Compound	Method	Remark	Site-to-site jump frequency per path along the easiest direction at 25 °C [s⁻¹]	Site-to-site jump frequency per path along the easiest direction at 100 °C [s⁻¹]	Site-to-site jump frequency per path along the easiest direction at 250 °C [s⁻¹]	Site-to-site jump frequency per path along the easiest direction at 400 °C [s⁻¹]
single Ru adatom on Mo(110) with Ti in a quarter of its top layer	transition-state theory on PBEsol with r2SCAN+rVV10's prefactor	not checked against measurements; the added element's arrangement is assumed	0.012	8.5	15000	990000
single Os atom adsorbed on monolayer MoS2	transition-state theory on rev-vdW-DF2 with r2SCAN+rVV10's prefactor	the same calculation in r2SCAN+rVV10 missed its lab check on barriers	1.7e-11	1.1e-06	0.38	440
single H atom adsorbed on monolayer WSe2	transition-state theory on rev-vdW-DF2 with r2SCAN+rVV10's prefactor	the same calculation in r2SCAN+rVV10 missed its lab check on barriers	6.5e-09	0.00013	11	6300
a single Co adatom on two layers of pseudomorphic Co on Cu(100)	transition-state theory on PBEsol	not checked against measurements; the added element's arrangement is assumed	0.12	62	76000	3.9e+06
single Ru adatom on diamond(111), with one H on each top C atom	transition-state theory on HSE06//r2SCAN+rVV10	the same calculation in r2SCAN+rVV10 missed its lab check on barriers; it has partly or wholly broken a bond of the surface; assumes that the spin changes freely along the path; the prefactor is assumed, and may be tenfold off	0.013	14	46000	4.4e+06
a single Co adatom on bare GaAs(110)	transition-state theory on PBEsol with r2SCAN+rVV10's prefactor	the same calculation in r2SCAN+rVV10 missed its lab check on barriers; it lies within the top layers, so is no ordinary adatom; assumes that the spin changes freely along the path	17	3100	1.2e+06	3.3e+07
a single Rh adatom on Rh(111) with Mo in a quarter of its top layer	transition-state theory on RPBE with PBEsol's prefactor	not checked against measurements; the program warned about an electronic state; the added element's arrangement is assumed	0.0088	7.0	14000	960000
lone molybdenum adatom on a pseudomorphic Ag monolayer film on Ru(0001)	transition-state theory on RPBE with r2SCAN+rVV10's prefactor	not checked against measurements; the added element's arrangement is assumed; only a scale, as the barrier is under 3 kT	7.7e+11	8.3e+11	9.1e+11	9.6e+11